Calculated properties

Formula, System, Method, Remark, Result
"hydroxylated α-Al2O3(0001), with 15.3 bridging OH per nm², then modified (added HCl: 0.7 per nm²)", "recoil ejection of Cl from the surface, kick along the outward normal to the Cl atom, which has no covalent bonds to the surface and is outermost, 1.37 nm² cell at 0 K", r2SCAN molecular dynamics, not checked against measurements, outward kinetic energy left to the Cl once it has escaped (estimated after a recoil of 6.084 eV) 0.29 eV; outward kinetic energy left to the Cl once it has escaped (estimated after a recoil of 8.034 eV) 2.27 eV
clean Al(110) surface after addition of 2.2 Cl/nm², "recoil ejection of Cl from the surface, primary knock-on atom Cl in the topmost position, 1 Cl–Al bond to the slab, directed along the normal toward vacuum, 0.90 nm² cell, 0 K", r2SCAN molecular dynamics, not checked against measurements, outward kinetic energy left to the Cl once it has escaped (estimated after a recoil of 5.266 eV) 0.47 eV; outward kinetic energy left to the Cl once it has escaped (estimated after a recoil of 5.61 eV) 0.97 eV
"initially bare Ge(100), with buckled dimers (p(2×2)), then modified (added Cl: 1.6 per nm²)", "recoil ejection of Cl from the surface, kick along the outward normal to the Cl atom, which has 1 Cl-Ge bond to the surface and is outermost, 1.28 nm² cell at 0 K", r2SCAN molecular dynamics, not checked against measurements, outward kinetic energy left to the Cl once it has escaped (estimated after a recoil of 4.011 eV) 0.11 eV; outward kinetic energy left to the Cl once it has escaped (estimated after a recoil of 5.355 eV) 1.57 eV